rSCAN run on CdRbSbBr2Cl4 (C2) (remark: doubtful: it includes the strain energy of another functional's geometry) finished: enthalpy of mixing ΔH_mix from the P312 end members RbCdSbCl6 and RbCdSbBr6 = -1.425 meV per atom